{"formula": "monoclinic HfO2", "sg": "P2_1/c", "case": "Ti_{i}, charge -1, spin 1/2, about C1 symmetry, nucleus: O with 4 Hf at 2.10 to 2.25 Å, 3.24 Å from the atom with the most spin", "xc": "r²SCAN on HSE06 geometries", "¹⁷O C_Q [MHz]": -0.93, "spin density integrated over the atom's Voronoi cell [electrons]": 0.050}
{"formula": "quartz (SiO2)", "sg": "P3_221", "case": "N_{O}-H_{i} complex, charge +1, spin 1/2, about C1 symmetry, nucleus: O with 2 Si at 1.59 to 1.63 Å, 2.62 Å from the atom with the most spin", "xc": "r²SCAN on HSE06 geometries", "¹⁷O C_Q [MHz]": -4.82, "spin density integrated over the atom's Voronoi cell [electrons]": 0.028}